Simulation summary

Within r²SCAN+U+rVV10, W2Br3Cl3 (P-62m) is found to have a density ρ of 5.31 g/cm3 and an energy relative to competing phases of 25 meV atom⁻¹.